compound & symmetry & theory & result \\
\hline
rhombohedral Ag$_{2}$VO$_{4}$ & R$\bar{3}$m & r2SCAN meta-GGA & density 6.11 g/cm³; cohesive energy 4.43 eV/atom \\
tetragonal TlSr$_{4}$O$_{5}$ & I4/m & r2SCAN meta-GGA & density 6.19 g/cm³; energy above competing phases 41 meV/atom; cohesive energy 4.85 eV/atom; states at Fermi level 0.13 per eV per atom \\
hexagonal BaZn$_{15}$S$_{16}$ & P6$_{3}$mc & r2SCANh & density 4.11 g/cm³; energy above competing phases 48 meV/atom \\
Y2NiSn6 & Cmmm & r2SCAN meta-GGA & density 7.23 g/cm³; energy above competing phases -9 meV/atom; cohesive energy 4.10 eV/atom; states at Fermi level 0.32 per eV per atom \\
Sc6Mg2B8F & P3m1 & DFT (PBEsol) & density 3.26 g/cm³; energy above competing phases 26 meV/atom; states at Fermi level 0.50 per eV per atom \\
Na7Y2(P3O10)(P2O7)2 & P2/c & r2SCAN meta-GGA & density 2.95 g/cm³; energy above competing phases 9 meV/atom; cohesive energy 5.36 eV/atom \\
NaMgAl13Te20 & P1 & r2SCAN+rVV10 & density 4.38 g/cm³; energy above competing phases 9 meV/atom; cohesive energy 3.49 eV/atom \\
monoclinic LaSc(BO$_{3}$)$_{2}$ & P2$_{1}$/m & r2SCAN meta-GGA & density 4.58 g/cm³; energy above competing phases 45 meV/atom; cohesive energy 7.01 eV/atom \\
trigonal Ca$_{2}$SnTe$_{3}$ & P$\bar{3}$m1 & r2SCAN meta-GGA & density 4.91 g/cm³; cohesive energy 3.71 eV/atom \\
rhombohedral Mn$_{4}$Rh$_{3}$Te$_{4}$ & R3m & r2SCAN meta-GGA & density 7.67 g/cm³; energy above competing phases 49 meV/atom; cohesive energy 3.94 eV/atom; states at Fermi level 0.34 per eV per atom \\
ThGaAl44Si14 & P4/m & r2SCAN meta-GGA & density 3.29 g/cm³; energy above competing phases 178 meV/atom; cohesive energy 3.73 eV/atom; states at Fermi level 0.38 per eV per atom \\
trigonal Hf$_{2}$PbB$_{3}$ & P$\bar{3}$m1 & r2SCAN meta-GGA & density 11.69 g/cm³; energy above competing phases 62 meV/atom; cohesive energy 6.46 eV/atom; states at Fermi level 0.28 per eV per atom \\